1. Ta10VMo (space group I4/mmm): MACE-MPA-0 (machine-learned potential) K0 207 GPa
2. KReCl6 (space group R-3): MS-B86bl (remark: doubtful: it includes the strain energy of another functional's geometry) E_form -0.81 eV atom⁻¹
3. MgCdZn2O4 (space group I-42m): DFT (r2SCAN) mh* (harmonic average over directions) 0.744 m_e
4. c-BN: DFT (r2SCAN) direction-averaged lattice contribution to the thermal conductivity at 300 K 818.0 W/(m·K), Tr(κL)/3 at 300 K with zero isotopic mass variance 1812 W/(m·K) [experimental value: thermal conductivity 749 W/(m K) (cubic, 300 K)]